Simulation summary

(110)-oriented silicon with hydrogen surface termination outside the reaction site, band of the bend of GeH bonded to Ge and two Si (2 modes per cell) at the reacting site after the step SiH4(g) → SiH3* + H* (at two bonded surface atoms (bare Ge and bare Ge)), 1.3 nm² cell
functional: PBEsol
remark: not checked against measurements; the product may have lower forms
surface-normal component of the infrared intensity per cell: 0.8 km/mol

Ca and Hf co-doped wurtzite GaN (12.5% and 12.5% of cation sites, respectively), stress-free, one quasi-random Ga36Ca6Hf6N48 cell, lowest unconstrained path found for polarization reversal in 48 formula units
functional: LDA
remark: not checked against measurements
polarization switching barrier: 73.8 meV per formula unit

amorphous InGaZnO4, 14 O atoms (those within 4 Å of the defect) at interstitial H (charge -1; as H on metal; nearest metals Zn at 1.6 Å, In at 2.1 Å, Zn at 2.8 Å, In at 3.0 Å and Ga at 3.3 Å)
functional: r2SCAN
remark: not checked against measurements; a learned potential made the glass; usually not the lowest form at this charge; without the cell's charged background, about 0.2 eV higher per unit of positive charge
site-averaged initial-state O 1s CLBE shift relative to the same sites without the defect: 0.07 eV

O vacancy decorated with 2 H near the interface of amorphous SiO2 on amorphous InGaZnO4 (model no. 2), 5.7 Å into the amorphous SiO2 from interface 2
functional: HSE06
remark: one site in one model; one charge is only metastable; the passivant doesn't stay bonded at the defect; includes a wider rearrangement of the stack; an unsure charge correction; this method missed its lab check
ε(+4/+2) − E_VBM, a-InGaZnO4: 2.92 eV

WO3 (space group P21/c), interstitial F
functional: HSE06
remark: a lower state may be missing; the guest may have taken a host atom's site; a charge may not be stable; the host's gap is unsure; this method missed its lab check
(2+/3+) defect level above the top of the valence band: 1.63 eV
(2+/3+) defect level below the bottom of the conduction band: 1.47 eV

Nb(110) bearing 0.8 terrace F per nm², etch step *Nb + *F → NbF(g) (the Nb is an adatom, and takes F from the terrace), 1.23 nm² cell
functional: RPBE//r²SCAN+rVV10
remark: not checked against measurements; its electronic state is in doubt; the open-shell product is less sure
product desorption energy: 3.98 eV

beryllium–nitrogen neutral-atom pair in isolation, lowest electronic state found, head-on collision, by centre-of-mass energy
functional: scalar-relativistic Hartree-Fock
remark: not checked against measurements
closest-approach distance at 1000 eV: 0.1705 Å
closest-approach distance at 3000 eV: 0.0837 Å

platinum (space group Fm-3m, No. 225), isolated [100] wire in vacuum, 0.63 nm in diameter,, 8 atoms per repeat
functional: PBEsol + non-self-consistent spin-orbit coupling
DOS at EF: 2.29 states/(eV atom)

the reactant complex of the gas-phase oxidative addition Ru(chd)(CO)2 + HCl → RuH(chd)Cl(CO)2, singlet; chd: 1,3-cyclohexadiene
functional: ωB97X-D3(BJ)
entropy difference ΔS vs. free reactants (298 K, 1 bar): -130.8 J/(mol K)
total Hirshfeld charge of the reactant 1 fragment: -0.16 e

polar orthorhombic (Pca21) HfO2, (101) film at 0% biaxial strain, single domain, axis 1 the long one and 3 along the polarization as counted from fluorite
functional: r²SCAN+rVV10
piezoelectric tensor component e33 at fixed internal coordinates: 0.62 C/m²
internal-strain term of e33: -2.02 C/m²
elastic constant C33 without internal-strain relaxation: 455 GPa

zircon-type hafnium(IV) silicate, H at an interstitial site neighboring a missing Si atom, charge -3
functional: r2SCAN
remark: such values missed their lab check
O 1s ΔBE (initial state, defective minus perfect crystal, 2-atom average at 3.3 Å from the defect center): -0.90 eV
initial-state ΔBE(Si 2p) vs. defect-free crystal (single atom at r = 3.4 Å from defect center): -0.77 eV
initial-state ΔBE(O 1s) vs. defect-free crystal (single atom at r = 3.4 Å from defect center): -0.87 eV
initial-state ΔBE(O 1s) vs. defect-free crystal (single atom at r = 3.7 Å from defect center): -0.90 eV

a-In–Ga–Zn–O with cation ratio In:Ga:Zn = 1:1:2, In atom (bonded to 6 O; 2.91 Å from the defect) at interstitial H (charge +1; as a hydroxyl; nearest metals Ga at 2.4 Å, Zn at 2.5 Å, Zn at 2.6 Å, Zn at 2.8 Å and Ga at 2.9 Å)
functional: LAK on r²SCAN geometries
remark: such values missed their lab check, which had only other elements; a learned potential made the glass
¹¹⁵In quadrupolar coupling constant C_Q: -213 MHz

wurtzite GaN doped with Sc (41.7% of all cation sites), with the dopants restricted to alternating c-planes, stress-free, Ga28Sc20N48 cell, single domain
functional: r²SCAN+rVV10
piezoelectric tensor component e33 at fixed internal coordinates: -0.92 C/m²
internal-strain term of e33: 2.38 C/m²
elastic constant C33 without internal-strain relaxation: 334 GPa

bare TiN(100) surface, C atom (in C9H17HfN2; bonded to 3 H and N; one of 4 alike) of the adsorbed product of the step HfCp(NMe2)3 → Hf(C5H5)(NMe2)2* + NMe2*, coverage 0.86 per nm²
functional: r²SCAN ΔSCF on r²SCAN+rVV10 geometries
remark: its lab check passed, but had no case like this; the program warned about the relaxation's electronic state; the product may have lower forms; the hole is probably overscreened in this small cell
Fermi-referenced C 1s XPS binding energy calibrated to a single measured peak: 286.59 eV

β-Ga2O3 (space group C2/m), Rh on Ga's site, in its lowest form at each charge
functional: HSE06
remark: the supercell may bias an open shell's anisotropy; not checked against measurements
biaxial strain coefficient of the formation energy ((001) plane, tensile strain positive) in charge state +1, Fermi energy at the valence-band maximum: -18 meV/%
slope of defect formation energy vs. tensile strain, uniaxial stress along [100], charge +1, Fermi level at the valence band edge: 10 meV/%

molybdenum (space group Im-3m, No. 229), under a constant hydrostatic pressure of 8 GPa, in tension along [100], other stresses relaxed, stress and strain counted from the hydrostatic state
functional: r2SCAN
remark: not checked against measurements
ideal tensile strength (first maximum of the true stress): 33.7 GPa
ε_eng at peak tensile stress: 12.5 %

CH3CHCH2 on the silicon-terminated (021) surface of C49-phase TiSi2 (lattice parameters a < c < b)
functional: detailed balance with unit sticking on r²SCAN+rVV10//rev-vdW-DF2
remark: the same calculation in rev-vdW-DF2 missed its lab check on binding energies
log₁₀ of the desorption rate coefficient in s⁻¹ at 200 °C: 4.2
log₁₀ of the desorption rate coefficient in s⁻¹ at 300 °C: 6.5
log₁₀ of the desorption rate coefficient in s⁻¹ at 400 °C: 8.1

gas-phase reaction Hf(NHMe)(NMe2)3 → Hf(NMe2)3 + NHMe
functional: PBE0-D3(BJ)
remark: not checked against measurements
enthalpy of bond dissociation at 298 K: 395.1 kJ mol⁻¹
molar reaction entropy Δ_rS_m at 298 K and 1 bar: 165 J/(mol K)

bare Ge(100), with buckled dimers (p(2×2)), N atom (in H8NSi3; bonded to 3 Si) of reacted trisilylamine (split into H8NSi3 (on Ge) and H (on Ge)), coverage 0.78 per nm²
functional: HSE06 ΔSCF on r²SCAN+rVV10 geometries
remark: its lab check passed, but had no case like this; other products may be lower
N 1s XPS binding energy referred to the vacuum level of the surface before adsorption and calibrated to a single measured peak: 402.99 eV

amorphous SiO2 with 4.1 OH per nm², reaction O-H* + Ru(EtCp)2 → O-Ru(EtCp)* + EtCpH (Ru(EtCp)2 = bis(ethylcyclopentadienyl)ruthenium) at a full inhibitor layer of methanesulfonic acid (bound by MeSO3H + OH* → CH3SO3* + H2O; 3.4 per nm²), 1.45 nm² cell, gas at 10 Pa
functional: transition-state theory on optB88-vdW//r²SCAN+rVV10
remark: not checked against measurements; a spectator ligand has slipped on or left its metal; one patch of a glass that a learned potential made; the slab has a lower form; with estimated vibrations
Arrhenius activation energy at 250 °C, relative to the adsorbed state: 3.28 eV
log10 of the first-order rate constant for reaction of the adsorbed species, in s⁻¹, at 250 °C: -20.6
log10 of the reactive sticking coefficient at 250 °C: -31.1

adsorbate-free W(110), surface W atom (bonded to 10 W, and to Zn of the adsorbate; level with the adsorbate-free surface's top heavy atom; one of 3 alike) beside reacted ZnEt2 (split into C2H5Zn (on W) and C2H5 (on W)), coverage 0.88 per nm²
functional: r²SCAN on r²SCAN+rVV10 geometries
remark: other products may be lower
Bader atomic charge q(W) in the electronic ground state: -0.04 e
atoms-in-molecules (AIM) charge on W with the core vacancy present and its charge counted: -0.65 e
range of initial-state W 4f7/2 core-level shifts among like atoms (max − min): 0.07 eV

gaseous TaMe⁻, anion of: methyltantalum
functional: ωB97M-V//ωB97X-D3(BJ)
lowest-energy spin multiplicity: 4

amorphous In-Ga-Zn oxide (In:Ga:Zn = 2:1:2), In atom (with a share of the trapped electrons; neighbours O at 2.08, 2.12, 2.25 and 2.31 Å; nearest metal In at 2.93 Å; 2.76 Å from the defect) at interstitial H (charge -1; as a hydroxyl; nearest metals Zn at 2.4 Å, Ga at 2.5 Å, Ga at 2.6 Å, In at 2.8 Å and Ga at 2.8 Å)
functional: LAK ΔSCF on r²SCAN geometries
remark: not checked against measurements; a learned potential made the glass; the structure isn't a minimum in HSE06; it may ionize in a larger cell; metals trap two of the electrons, and in HSE06 such forms are almost never as stable as charge +1; includes a lasting rearrangement of the glass; without the cell's charged background, about 0.2 eV higher per unit of positive charge
In 3d core-level shift (CLS) from the mean In binding energy in the pristine film: -0.41 eV

gaseous FeCpH(CO)2, name: dicarbonyl(cyclopentadienyl)hydridoiron
functional: B2GP-PLYP-D3(BJ)//ωB97X-D3(BJ)
remark: not checked against measurements; the double hybrid and the other functionals disagree; spin-contaminated
EA_ad: -0.48 eV

LaF3(0001), reaction LaBr2* + F* → La vacancy + LaFBr2(g) at a top La atom (originally bonded to 9 F), 1.33 nm² cell
functional: r²SCAN+rVV10
remark: not checked against measurements
desorption energy of the volatile etch product: 6.66 eV

Ni in place of one Ta atom 2.2 Å below the Ta(110) surface
functional: rev-vdW-DF2
remark: this method missed its lab check on pure metals
Ni-for-Ta replacement energy (reference states: ferromagnetic solid for Ni, elemental solid for Ta): 0.31 eV
solute segregation energy (zero at the corresponding site 4.6 Å deep, negative where this site is more stable): 0.35 eV

amorphous AlOF, reaction Al(OCH3)3* → Al vacancy + Al(OCH3)3(g) at a top Al atom (originally bonded to 4 F and 2 O), in a rebuilt form of the surface, 1.39 nm² cell
functional: ωB97M-V//r²SCAN+rVV10
remark: not checked against measurements; one site of one small amorphous model
desorption energy of the volatile etch product: 6.53 eV

one Ta atom on suspended single-layer 1H-MoS2 with one O substituting for S on the upper side, where it lands from below
functional: r²SCAN+rVV10
electrons lost by Ta according to Bader charge analysis: 1.35 e
Hirshfeld moment on Ta: 0.17 Bohr magnetons
total magnetization: 1 Bohr magnetons
shortest Ta–S distance d_min: 2.23 Å
shortest Ta–Mo distance d_min: 2.55 Å

a-In–Ga–Zn–O with cation ratio In:Ga:Zn = 1:2:1, O atom (of a hydroxyl; neighbours In at 2.12 Å (which has 6 O), In at 2.31 Å (6 O); H at 0.967 Å; 0.97 Å from the defect) at interstitial H (charge +1; as a hydroxyl; nearest metals In at 2.7 Å, Ga at 2.9 Å, In at 2.9 Å, Ga at 3.2 Å and Ga at 3.3 Å)
functional: r²SCAN with half a core hole
remark: such values missed their lab check; a learned potential made the glass; includes a lasting rearrangement of the glass
shift in the O K-edge absorption threshold with respect to the same atom without the defect: 2.05 eV
O K-edge absorption centroid shift relative to the same atom without the defect: 0.86 eV

freestanding (111)-oriented cubic Fm-3m ZrO2 thin film with a thickness of 8 cation layers, bare, held to its symmetry
functional: one-shot HSE06 on r²SCAN+rVV10 orbitals and geometries
remark: not checked against measurements; keeps its phase only while its symmetry is held; the k-mesh can miss a band edge
Eea relative to the bulk conduction-band edge (mean of both sides): 2.80 eV

SiH2CH2CHCH2* → CH2CHCH2* + SiH2* on Si-terminated NiSi2(111)
functional: r²SCAN+rVV10//rev-vdW-DF2
remark: not checked against measurements
reaction energy at infinite separation of the adsorbed species: 0.29 eV

polar orthorhombic (Pca21) HfO2 with Y on 6.25% of the cation sites and Ta on 6.25% of the cation sites, stress-free, one quasi-random Hf28Y2Ta2O64 cell, uniform polarization reversal through the tetragonal structure
functional: r2SCAN
remark: the same calculation in r2SCAN+rVV10 missed its lab check; real films switch at far lower fields
intrinsic coercive field from the maximum slope of the switching path, forward: 15.8 MV/cm
backward-switching intrinsic Ec, from the steepest gradient of the energy–polarization path: 16.5 MV/cm